First-principles data

Compound, Symmetry, Theory, Remark, ΔEf [eV atom⁻¹]
ordered InTe0.5Se0.5, "P-6m2, no. 187", PET-OMAD-S+D3(BJ) (machine-learned potential), -, -0.30
Hf2MoN3, "P-3m1, no. 164", TPSS, doubtful: it includes the strain energy of another functional's geometry, -1.29
lithium digermanate, "Ccc2, no. 37", r²SCAN, doubtful: it includes the strain energy of another functional's geometry, -2.04
SbB5P6, "Amm2, no. 38", r2SCAN+rVV10, -, 0.39
K2CdSiSe4, "I-4, no. 82", PET-MAD-S 1.6 (machine-learned potential), -, -1.03
Co5PdGe2Si, "Amm2, no. 38", GGA-PBE, doubtful: it includes the strain energy of another functional's geometry, -0.21
HfVSi2, R-3m, GGA-PBEsol, -, -0.41
ordered W0.5Mo0.5PCl, "P-6m2, no. 187", PBE+D3(BJ), -, -0.05
Au4PbSiP2Sb2, "Amm2, no. 38", DFT-LDA, doubtful: it includes the strain energy of another functional's geometry, 0.19
RuMoCN, "P3m1, no. 156", GGA-PBEsol, -, -0.02
Pb5C4Ge, "R3m, no. 160", SevenNet-l3i5 (machine-learned potential), doubtful: it includes the strain energy of another functional's geometry, 1.29
GaB2P3, "I-4m2, no. 119", PET-OMAD-S (machine-learned potential), -, -0.26
CsScSeTe, "Fmmm, no. 69", GGA-PBE, -, -1.31
ordered InGa0.5Al0.5O3, "R3, no. 146", revTPSS, doubtful: it includes the strain energy of another functional's geometry, -2.01
ordered LiI0.5Br0.5, "P4/mmm, no. 123", LAK, -, -1.63
Cu3Au-type HfRh3, -, MACE-MPA-0 (machine-learned potential), -, -0.76
PdNi7Si8, Cm, MACE-MPA-0 (machine-learned potential), -, -0.50
Ba2BiTaO6, "Amm2, no. 38", GGA-PBE, -, -2.44
Ni4Ag3In3, P2/m, MACE-MPA-0 (machine-learned potential), -, 0.05
Al2AsBi, "P-4m2, no. 115", PBE+D3(BJ), -, -0.06
NbWCN, "Pmma, no. 51", GGA-PBEsol, -, -0.55
Al3PAsSb, "P3m1, no. 156", PET-MAD-S 1.6 (machine-learned potential), -, -0.48
CdZn2Se3, "Cc, no. 9", PET-MAD-S 1.6 (machine-learned potential), -, -0.83
AlB3N4, "Imm2, no. 44", MACE-MPA-0 (machine-learned potential), doubtful: it includes the strain energy of another functional's geometry, -0.89
Cu2GaAlTe4, I-4, PET-OMat-S+D3(BJ) (machine-learned potential), -, -0.23
Cs4SnO4, "C2/c, no. 15", GGA-PBE, -, -1.47
Na2RbS3, "Amm2, no. 38", GGA-PBE, -, -0.82
Co2Ni2PtSi3, "Pm, no. 6", r²SCAN, doubtful: it includes the strain energy of another functional's geometry, -0.25
Ru5Cu2Al3, P2/m, GGA-PBEsol, -, -0.16
Ba3Mg2Bi3, "P-4m2, no. 115", PET-OMAD-S (machine-learned potential), -, -0.50
Sc2Sb2SeSTe4, Imm2, PET-OMat-S (machine-learned potential), -, -0.44
V4P, "Pm-3m, no. 221", GGA-PBEsol, doubtful, 0.39